Calculated properties

Crystal & Symmetry & System & Method & Result \\
\hline
C8H10N4NiO6 & #14 & - & r2SCAN+rVV10 & nickel 3d occupation number per atom 8.3; occupied Ni 3d band centre relative to the VBM -1.26 eV; carbon 2p occupation number per atom 2.4; occupied C 2p band centre relative to the VBM -5.97 eV; oxygen 2p occupation number per atom 4.8; occupied O 2p band centre relative to the VBM -4.25 eV \\
Mg2Rh2Si & P4/mbm & - & r2SCAN & N(EF) 0.43 per eV per atom \\
Cs3Sc2US6 & C2/m & - & HSE06 & calculated direct gap Eg^dir 0.55 eV \\
strontium gadolinium tantalate (Sr2GdTaO6) & #12 & 155Gd Mössbauer parameters & r2SCAN & Gd isomer shift relative to the SmPd3 source 0.44 mm/s; signed quadrupole coupling constant (QCC) of Gd -3.24 mm/s; principal EFG component Vzz at the Gd site -7.36 ×10²¹ V/m²; asymmetry parameter of the electric field gradient at Gd 0.25 \\